Rh3NiZn4 in P4/mmm was studied in DFT (LDA), where its density of states within about 0.4 eV of the Fermi level equals 0.671 states/eV per atom.
Within BLYP, the point defect Li_Nb in L21 NbRu2Al (doped with 25% lithium) is found to have a density of states within about 0.4 eV of the Fermi level of 0.670 states/eV per atom.
Within r2SCAN+D4, the neutral point defect Vac_Si in Au6Si (gold silicide) in No. 123 (28-site supercell) is found to have a density of states within about 0.4 eV of the Fermi level of 0.283 states/eV per atom.
The neutral point defect Vac_Ce in CeNi2Si2 (cerium nickel silicide) in No. 139 (25-site supercell) was studied in r2SCAN+rVV10, where its density of states within about 0.4 eV of the Fermi level equals 1.382 states/eV per atom.
Within HSE12s, the neutral point defect Vac_Sc in MgSc2InN (magnesium scandium indium nitride) in No. 123 (30-site supercell) is found to have a density of states within about 0.4 eV of the Fermi level of 0.257 states/eV per atom.
Within BLYP, the neutral point defect Vac_Ga (site 1 of 3) in intermetallic Y2Pd3Ga4Al in No. 115 (30-site supercell) is found to have a density of states within about 0.4 eV of the Fermi level of 0.496 states/eV per atom.
intermetallic TaIrCu3Ni in No. 160 was studied in DFT-PBEsol, where its density of states within about 0.4 eV of the Fermi level equals 0.605 states/eV per atom, its highest zone-centre vibration of the computed cell equals 417.3 cm⁻¹ and its energy of mixing from TaIrCu4 and TaIrNi4 in the F-43m structure equals 17.09 meV/atom.
Within HISS, a neutral Zr vacancy in Zr2Ti6Si7Ge in Cm (32-atom cell) is found to have a density of states within about 0.4 eV of the Fermi level of 0.333 states/eV per atom.
The point defect Mo_Ti (site 2 of 2) in Ti3GaO (titanium gallium oxide) in No. 63 (1/18 substitution) was studied in DFT-HSE06, where its density of states within about 0.4 eV of the Fermi level equals 0.402 states/eV per atom.
Pt2AuTe3 in P-3m1 was studied in DFT-HSE06, where its density of states within about 0.4 eV of the Fermi level equals 0.293 states/eV per atom.
Within DFT-PBEsol, a neutral Sr vacancy in BaSrPt in P3m1 (27-atom cell) is found to have a density of states within about 0.4 eV of the Fermi level of 0.511 states/eV per atom.
Within WC, intermetallic TaPd2 in No. 69 is found to have a density of states within about 0.4 eV of the Fermi level of 0.538 states/eV per atom.
Within BLYP, Hf substituting for Cu in La2CuO4 in Cmce (1 in 4) is found to have a density of states within about 0.4 eV of the Fermi level of 0.105 states/eV per atom.
The neutral point defect O_i in intermetallic TiTa5W6 in No. 12 (24-site supercell) was studied in PBEsol+U, where its density of states within about 0.4 eV of the Fermi level equals 0.668 states/eV per atom.
Within DFT-r2SCAN, intermetallic MgY2Ag in No. 225 is found to have a density of states within about 0.4 eV of the Fermi level of 0.887 states/eV per atom.
Within DFT-HSE06, the point defect Nb_Ag in hcp Ag in No. 194 (doped with 4.17% niobium) is found to have a density of states within about 0.4 eV of the Fermi level of 0.304 states/eV per atom.
ordered Sc4Te1.5S2.5Se in No. 1 was studied in r2SCAN-L, where its density of states within about 0.4 eV of the Fermi level equals 0.504 states/eV per atom.
The neutral point defect Vac_Cu in Cu2AsO4 in No. 141 (28-site supercell) was studied in DFT-PBEsol, where its density of states within about 0.4 eV of the Fermi level equals 0.278 states/eV per atom, its spin polarisation near the Fermi level equals -46.32 %, its net spin moment of the cell equals 4.952 μB and its largest spin moment on one atom equals 0.491 μB.
Within DFT-PBEsol, BaCaRuAlO6 in F-43m (remark: not the ground state) is found to have a density of states within about 0.4 eV of the Fermi level of 0.303 states/eV per atom, a spin polarisation near the Fermi level of 8.21 %, a shear modulus (Hill average) of 101.2 GPa, a Young's modulus (Hill average) of 254.8 GPa, a highest zone-centre vibration of the computed cell of 783.6 cm⁻¹ and a largest spin moment on one atom of 1.366 μB.
The neutral point defect Vac_Hf (3-fold site) in Hf4C3S in No. 166 (32-site supercell) was studied in r2SCAN-L, where its density of states within about 0.4 eV of the Fermi level equals 0.140 states/eV per atom.
The neutral point defect Vac_Os in Ba6Os2N6O in No. 148 (30-site supercell) was studied in DFT-r2SCAN (remark: doubtful), where its density of states within about 0.4 eV of the Fermi level equals 0.405 states/eV per atom, its spin polarisation near the Fermi level equals 64.53 % and its net spin moment of the cell equals 2 μB.
Within DFT-HSE06, a neutral C vacancy (site 2 of 4) in WSi5C6 in Pmm2 (48-atom cell) is found to have a density of states within about 0.4 eV of the Fermi level of 0.148 states/eV per atom.
The point defect Ba_La (12-fold site) in intermetallic La3PdCu3 in No. 5 (1/15 substitution) was studied in HSE12s, where its density of states within about 0.4 eV of the Fermi level equals 0.697 states/eV per atom.
Within r2SCAN-L, the point defect Zn_Al (next to 6 Al, 2 Mo, 2 Rh and 2 W) in intermetallic WMoRhAl5 in No. 123 (1/20 substitution) is found to have a density of states within about 0.4 eV of the Fermi level of 0.647 states/eV per atom.